DFT results

(100) Cl8O3P2Sn surface (P-1, no. 2), top layer Cl, then Cl and Cl, from the bulk band edges by HSE06 => EA 3.16 eV
(101) Ba2OTe surface (P4/nmm, no. 129), top layer Te, then Ba, from the bulk band edges by r²SCAN+rVV10 => EA 3.20 eV
(010) O8Sn3Ti surface (Immm, no. 71), top layer 2 O, then TiSn3O4, from the bulk band edges by HSE06 => EA 5.27 eV
sodium triniobate (NaNb3O8) (Ibam, no. 72), (011) face, top layer O, then O and 2 O, from the bulk band edges by HSE06 => EA 4.67 eV